- Pnma SrTa2O6(100) on P-4m2 CdZnTe2(100) [zincblende (110)], fit 2: r²SCAN+rVV10 work of separation 0.431 J/m^2, closest atomic contact across the interface 2.20 Å, potential step due to the interface dipole -0.884 eV
- ScFe2Si2 (Pbcm, #57), (001) slab: r²SCAN E_surf 1.93 J/m^2
- tetragonal RbN3(100) on cubic ZrO2(111): r²SCAN+rVV10 work of separation 0.558 J/m^2, closest atomic contact across the interface 2.25 Å, potential step due to the interface dipole -1.12 eV
- Zn0.625Mg0.375S0.9375Te0.0625/Ga0.9375Al0.0625As heterojunction grown on GaAs(110): HSE06 + SOC (remark: this method failed a lab check: barrier for electrons) conduction-band offset (Ga0.9375Al0.0625As minus Zn0.625Mg0.375S0.9375Te0.0625) -0.0728 eV
- AlP(001) contacted by WSi2: r²SCAN interfacial energy 2.04 J/m^2
- trigonal PtSe2(0001) on cubic GaN(110), fit 2: r²SCAN+rVV10 closest atomic contact across the interface 2.74 Å, potential step due to the interface dipole -0.307 eV
- Pbam PbZrO3(001) on P213 ZrOS(100): r²SCAN+rVV10 work of separation 2.39 J/m^2, closest atomic contact across the interface 2.10 Å, potential step due to the interface dipole -0.433 eV
- rhombohedral Bi2Te3(0001)/SiC(110) [F-43m] stack: r²SCAN+rVV10 with HSE06 band edges valence-band offset (Bi2Te3 minus SiC) 0.554 eV, conduction-band offset (Bi2Te3 minus SiC) -1.41 eV
- rock-salt NdN(100)/kesterite Cu2ZnSnS4(001) stack, fit 2: r²SCAN+rVV10 with HSE06 band edges (remark: 4f levels left out) valence-band offset (NdN minus Cu2ZnSnS4) -0.173 eV, conduction-band offset (NdN minus Cu2ZnSnS4) -1.01 eV
- cubic ScPd3(100) on rhombohedral NaErS2(10-14): r²SCAN+rVV10 closest atomic contact across the interface 2.57 Å, potential step due to the interface dipole 0.781 eV
- Ama2 Sr2GeSe4(010) on Cmcm Ta3N5(001): r²SCAN+rVV10 work of separation 0.864 J/m^2, closest atomic contact across the interface 2.53 Å, potential step due to the interface dipole -0.596 eV
- fcc Pd(111)/hexagonal MoSe2(0001) interface: r²SCAN+rVV10 with HSE06 band edges (remark: this method failed a lab check: a barrier's change between two metals on one substrate) electron barrier height 0.788 eV, hole barrier height 0.613 eV
- fcc Ag(111) on TiO2(101) [I41/amd]: r²SCAN+rVV10 (remark: this method failed a lab check: work of separation) work of separation 0.697 J/m^2
- R-3m YOF(0001) on P63/mmc BN(0001): r²SCAN+rVV10 with HSE06 band edges valence-band offset (YOF minus BN) -0.864 eV, conduction-band offset (YOF minus BN) 0.278 eV
- trigonal Pr2O3(0001)/tetragonal SnO2(100) stack, fit 3: r²SCAN+rVV10 with HSE06 band edges (remark: 4f levels left out) valence-band offset (Pr2O3 minus SnO2) 0.539 eV, conduction-band offset (Pr2O3 minus SnO2) 2.88 eV
- hexagonal BaAg5(11-21) on perovskite YScO3(110): r²SCAN+rVV10 closest atomic contact across the interface 2.40 Å, potential step due to the interface dipole 1.10 eV